DFT results

Compound; Space group; Case; Theory; Remark; Result
ZrPt6Cu; P4/mmm; -; GGA-PBEsol; -; "min. optical phonon freq. at Γ (imag. as negative) 86.53 cm⁻¹; R(589 nm) 61.16 %; RI at 589 nm 4.593; k (589 nm) 4.003; RI at 193 nm 1.377; k (193 nm) 1.853"
TaRuCu3Pt; Cc; -; GGA-PBEsol; -; ΔEf -0.1 eV atom⁻¹
Sc2ZrNiCu2Al3; Amm2; +2.25% equibiaxial strain in (100), other strain components zero; HSE; -; "DOS within ~0.2 eV of EF 0.378 states/eV per atom; strain energy per atom 11.98 meV/atom; average in-plane normal stress (+ tensile, − compressive) 5.063 GPa"
Cd4Sn3S2Te5; Cm; on the lattice of Pb4Sn3S2Te5; HSE; -; theoretical minimum direct band gap 1.093 eV
Zn2Hg2SSe3; P3m1; (0001) plane strained biaxially by +2.4%; HSE; -; "length of lattice vector a 4.244 Å; lattice parameter c 13.43 Å; density 6.346 g/cm3; mean nearest-neighbour distance 2.499 Å; shortest S–neighbor distance in the first coordination shell 2.350 Å; maximum distance from S to its first-shell neighbors 2.592 Å"
Na2MnF6; P-31m; FM state; WC; -; ΔEf -2.6 eV atom⁻¹
PbH3BrClF; Pnma; -; r2SCAN+rVV10; -; ΔEf -0.2 eV atom⁻¹
KLaCl4; P4/mmm; -; BEEF-vdW; -; average volume per atom 30 Å³ per atom
In5Al3PSb7; Pmm2; -; PET-OMAD-S (machine-learned potential); without LO-TO splitting; highest-frequency Γ mode without LO–TO splitting 324 cm⁻¹
Rh4BiP3S4; R3; ordering with P1 symmetry, 50% of pairs unlike; HSE; -; theoretical band-gap energy 1.7 eV
MoCo2Ni; P4/mmm; -; PET-OMat-S (machine-learned potential); -; ΔEf 0.0 eV atom⁻¹
TiPt2S2Se4; P-3m1; -; LAK; doubtful: it includes the strain energy of another functional's geometry; ΔEf -0.7 eV atom⁻¹